DFT results

hexagonal ThNiAl [P$\bar{6}$2m] | DFT-r2SCAN | electrical resistivity at 300 K: 51 μΩ-cm
rhombohedral LiZnVO4 (lithium zinc vanadate) [R3] | at 0 K, r2SCAN | maximum clamped Pockels coefficient r^S: 0.35 pm/V | clamped n³r along the optimal direction: 2.2 pm/V | largest clamped electro-optic figure of merit n³r/ε with ε along the field: 0.30 pm/V
hexagonal MoCrC$_2$ [P$\bar{6}$m2] | PBEsol, at 300 K with vibrations | PBEsol volume at 300 K including vibrational effects: 9.24 Å³/atom
hexagonal TiTc$_5$ [P$\bar{6}$2m] | DFT-r2SCAN | crystallographic density D$_x$: 10.26 g/cc | cohesive energy (E$_{coh}$): 5.99 eV per atom | density of states at the Fermi energy: 0.997 per eV per atom
orthorhombic Mg$_2$Cd [Cmcm] | DFT-r2SCAN | volume per atom: 21 Å³/atom
tetragonal KAg$_2$P [I4/mmm] | DFT-HSE06 | computed minimum direct energy gap: 1.25 eV
rhombohedral LiI$_3$ [R32] | r2SCAN+D4 | crystallographic density D$_x$: 2.83 g/cc | energy relative to competing phases: 134 meV atom⁻¹
RbCaRhH6 [F-43m] | DFT-HSE06 | computed minimum direct energy gap: 4.27 eV